When the (10-10) surface of WRu5 [P-62m] (8.2 Å film) is calculated with r2SCAN+rVV10, the DOS within ~0.2 eV of EF is 1.209 states/eV per atom.
We ran optB88-vdW on the (110) surface of Pd2Au2Ag3 [C2/m, No. 12] (thickness t = 7.3 Å) and found that its DOS within ~0.2 eV of EF is 0.364 states/eV per atom.